Simulation summary

At the LAK level, Zr2Pt2GaAl in P-6m2 shows an electronic DOS in a window of about ±0.2 eV centered on the Fermi energy of 0.574 states/eV per atom.
At the r2SCAN+D3(BJ)-ATM level, hexagonal AlB2 in P6/mmm (uniaxially strained by -2% along [1-100]) shows an electronic DOS in a window of about ±0.2 eV centered on the Fermi energy of 0.115 states/eV per atom, a strain energy per atom of 6.608 meV/atom and a σ_uniaxial (tensile > 0) of -12.51 GPa.
At the DFT-PBEsol level, trigonal AsHgSb in P3m1 shows an electronic DOS in a window of about ±0.2 eV centered on the Fermi energy of 0.322 states/eV per atom, an average band velocity magnitude at EF of 8.790 10⁵ m/s, a GH of 17.38 GPa, an E_Hill of 45.64 GPa, a single-crystal elastic constant C11 of 78.74 GPa and a single-crystal elastic constant C12 of 20.58 GPa.
According to DFT-PBEsol, orthorhombic Ag2PdSe in Cmcm has an electronic DOS in a window of about ±0.2 eV centered on the Fermi energy of 0.148 states/eV per atom.
According to SCAN, NiAuIn4 in P4/mmm has an electronic DOS in a window of about ±0.2 eV centered on the Fermi energy of 0.353 states/eV per atom.
According to rSCAN, cubic AlMn4Ti in F-43m (under biaxial strain of -3% in the (111) plane) has an electronic DOS in a window of about ±0.2 eV centered on the Fermi energy of 1.122 states/eV per atom, a strain energy per atom of 24.92 meV/atom and an average in-plane stress (tensile positive) of -11.50 GPa.
At the MS0 level, trigonal In2Pb2Po2S3 in P-3m1 shows an electronic DOS in a window of about ±0.2 eV centered on the Fermi energy of 0.187 states/eV per atom.
According to DFT (LDA), Ti8Ir in I4/mmm (at 12 GPa) has an electronic DOS in a window of about ±0.2 eV centered on the Fermi energy of 1.638 states/eV per atom.
At the OFR2 level, orthorhombic AuCeOS in Cmme (+5.4% [010]/[001] shear strain) (remark: doubtful: the cells may be in different spin or electronic states, so their differences needn't come from the stated change) shows an electronic DOS in a window of about ±0.2 eV centered on the Fermi energy of 0.655 states/eV per atom, a spin polarization around the Fermi energy of 72.11 % and a largest on-site spin moment of 0.780 μB.
According to r2SCAN+SOC, orthorhombic Ag7In in Fmmm has an electronic DOS in a window of about ±0.2 eV centered on the Fermi energy of 0.274 states/eV per atom.
At the DFT-r2SCAN level, monoclinic GaInLa3Pt3Sn in Pm (under biaxial strain of -3% in the (100) plane) shows an electronic DOS in a window of about ±0.2 eV centered on the Fermi energy of 0.558 states/eV per atom, a strain energy per atom of 21.73 meV/atom and an average in-plane stress (tensile positive) of -5.128 GPa.
At the SG4 level, Ni2Ge in P-62m (+2% biaxial strain in the (0001) plane) shows an electronic DOS in a window of about ±0.2 eV centered on the Fermi energy of 0.466 states/eV per atom.